DFT results

compound	symmetry	theory	remark	lowest optical phonon at the zone centre (negative if imaginary) [cm⁻¹]
Ni3Zn2Sn2	C2/m	PET-OMat-S (machine-learned potential)	-	75.47
monoclinic Pt₄Pd	C2/m, no. 12	PET-MAD-S 1.6 (machine-learned potential)	-	68.23
AgCuZn2	P4/mmm	DFT-PBE	-	95.13
orthorhombic FePtNi₂	Pmmm, no. 47	EAM (force field)	-	71.53
Fe2CoPd	P4/mmm	SevenNet-l3i5 (machine-learned potential)	doubtful: it relaxed to a cell whose proportions differ from the given one's by over 8%	-182.7
trigonal TiSi₃C₄	P3m1, no. 156	DFT-PBEsol	-	119.8
trigonal SrSi₂	P3̄m1, no. 164	DFT-PBEsol	-	156.5
tetragonal Ti₂TaWN₂	P4mm, no. 99	DFT-PBEsol	-	78.12
monoclinic WMoGe₂Si₂	Cm, no. 8	DFT-PBE	-	129.3
monoclinic Ni₂Al₅	C2/m, no. 12	PET-OMat-S (machine-learned potential)	-	134.6
tetragonal TiTaRu₂	P4/mmm, no. 123	PET-MAD-S 1.6 (machine-learned potential)	-	126.0
trigonal AuCuSn₂	P3̄m1, no. 164	PET-MAD-S 1.6 (machine-learned potential)	-	69.99